Simulation summary

WC predicts that ordered In0.25Al0.25Ga0.5P [Cm, no. 8] (remark: doubtful: it includes the strain energy of another functional's geometry) has an energy of mixing from InGa3P4 and InAl3P4 in the Cm structure of 1.428 meV/atom.